When Pd2Si (P-62m) is measured, the work function is 5.1 eV. According to DFT-LDA, a (311) slab of cubic Pd2Si (palladium silicide) (Fm-3m) (11.9 Å film) has an E_vac − E_F of 4.87 eV. At the r2SCAN meta-GGA level, orthorhombic MgZr2N3 (Pnma) shows an enthalpy of formation of -1.74 eV/atom. At the OFR2 level, an Ag substitutional on Pd (Ag_Pd) in tetragonal Ca2PtPd (P4/mmm) (1 in 8) (remark: doubtful: it includes the strain energy of another functional's geometry) shows a substitution energy of 0.50 eV. According to rVV10, a neutral Sn-on-Se antisite (site 1 of 8) in Sn2Pt3S2Se8 (P3m1) (45-atom cell) has an electronic DOS in a window of about ±0.4 eV centered on the Fermi energy of 0.280 states/eV per atom. According to r2SCAN+rVV10, neutral interstitial Tc (Tc_i) in monoclinic KTcCl3 (Cc) (40-atom cell) has a total magnetization of the cell of 1 Bohr magnetons and a maximum local spin moment of 0.819 Bohr magnetons. At the HSE06 hybrid DFT level, cubic FrTlCl3(110) surface (Fm-3m) (15.6 Å film) shows a calculated lowest direct bandgap of 2.397 eV. According to HISS, orthorhombic ordered Ga0.6Al0.4P0.6Sb0.4(100) surface (Imm2) (8.1 Å film) has a calculated bandgap energy of 1.87 eV. At the SevenNet-0 (machine-learned potential) level, monoclinic FeBi2SnO6 (P21/c) shows a lowest ω_opt(Γ) (< 0 if imaginary) of 46.86 1/cm. At the HSE06 hybrid DFT level, orthorhombic ScPdCu(100) surface (Cmcm) (4.2 Å film) (remark: doubtful: it includes the strain energy of another functional's geometry) shows a specific surface energy of 1.41 J/m^2. At the PET-MAD-S 1.6 (machine-learned potential) level, tetragonal FrNa2SbS4 (I-42m) shows an elastic stiffness coefficient c44 of 6.20 GPa, a Poisson's ratio (Voigt–Reuss–Hill average) of 0.331, a longitudinal wave velocity of the polycrystalline aggregate of 3.149 km/s, an aggregate shear-wave velocity V_S of 1.582 km/s and a Debye temperature from elastic wave velocities of 167.9 K. At the DFT (PBEsol) level, tetragonal CeNiSb2(100) surface (P4/nmm) (13.0 Å film) shows an E_vac − E_F of 3.95 eV. According to r2SCAN meta-GGA, a W substitutional on Ru (W_Ru) in CsCl-type TiRu (1 in 16) has an electronic DOS in a window of about ±0.4 eV centered on the Fermi energy of 0.302 states/eV per atom.